Compound  Space group  System  Theory  Remark  Computed band gap [eV]  experiment
Pb5S4Se  I4/m  (100) surface, 9.4 Å film  HSE06  -  1.6  -
Ni8SnAs2  P-1  (001) surface, 6.0 Å film  HSE12s  -  0.0  -
tetragonal BeCdSn2As4(1 0 0) slab  I-4  film thickness 11.6 Å  r2SCAN  -  0.9  -
CrCu8  I4/mmm  (110) surface, 10.8 Å film  HISS  -  0.0  -
trigonal RbKAg2Te2(11-20) slab  P-3m1  film thickness 11.8 Å  HSE06  -  2.0  -
ZrSnS2Se2  Pmn21  sheet, 2 layers  HISS  -  0.8  -
orthorhombic Cs2CaClI3(0 1 0) slab  Immm  film thickness 15.1 Å  HSE06  -  4.7  -
tetragonal BaPt4Si4(0 0 1) slab  I4/m  film thickness 6.9 Å  PBEsol  -  0.0  -
monoclinic SrTcO3(1 0 0) slab  C2/m  film thickness 12.2 Å  HSE06  -  1.7  -
orthorhombic CaCuAl  Pnma  -  HSE06  -  0.0  -
KLiS  -  (100)-oriented film, roughly 13 Å in thickness, outermost K sites occupied by Na  HSE06  -  3.6  -
chalcopyrite-type ZnSiP2  -  -  PBEsol  -  1.2  band gap 2.07 eV (chalcopyrite, pseudodirect)
hexagonal Ta2MoCrN4(11-20) slab  P-6m2  film thickness 4.2 Å  HSE06  -  0.0  -
cubic Ni6Zn2C(1 1 1) slab  Fm-3m  film thickness 4.2 Å  r2SCAN  -  0.0  -
Y3RhAl3Ge2  P-62m  -  r2SCAN+rVV10  -  0.0  -
cubic Nb6FePd  Pm-3  -  revTPSS  -  0.0  -
orthorhombic RbAlSe2  Ama2  -  HSE06  -  3.5  -
rhombohedral Ag2CrBr6  R-3  two-dimensional structure, 1-layer slab  r2SCAN+rVV10+SOC  doubtful: so small a gap may close between the k-points  0.0  -
hexagonal Pd3Ni3Ge2Si  P-62m  -  PBEsol  -  0.0  -
monoclinic MnPdO4  C2/m  two-dimensional structure, 1-layer slab  HISS  not the ground state  4.0  -
orthorhombic Ca2Ir2Ni  Immm  -  HSE06  -  0.0  -
Nb4Mo3Ir  Pmmm  -  PBEsol  -  0.0  -
monoclinic RhNiSi3Ge  Pm  -  PBEsol  -  0.0  -
Sc4FeCo3  -  (100)-oriented film, approximately 9 Å thick, {110} in cubic notation  HSE06  -  0.0  -